DFT results

Compound & Space group & Theory & Result & lab value \\
\hline
MnO3Zr & R3c & derived from displacements and Berry phases for the dielectric response (r2SCAN) & mean frequency of the polar vibrations 236 cm⁻¹ & - \\
Ag4Ge2HgS7 & Cc & HSE06 & calculated least direct gap 1.65 eV; calculated band gap with spin-orbit coupling 1.63 eV; density 5.15 g/cm³; energy above competing phases 2 meV/atom & density = 5.321 g/cm³ (monoclinic, calculated from X-ray cell) \\
PdPtTe3 & R-3m & r²SCAN & formation energy -0.40 eV/atom & - \\
Ga2Mg2N4Sr & P4/m & r²SCAN & bulk modulus 130 GPa & - \\